DFT results

[HSE06] near-interfacial oxygen vacancy in the GeO2/Ge(001) system, 0.9 Å deep in the a-GeO2 layer measured from interface 2, bonded to 2 Ge (remark: one site in one model; one charge is only metastable; this method missed its lab check): vertical level above valence band of Ge (charge +2 to +1) = 0.48 eV, relaxation energy after the vertical transition (charge +2 to +1) = 0.59 eV, mass-weighted displacement ΔQ between the charge states (+2/+1) = 9.6 amu^½ Å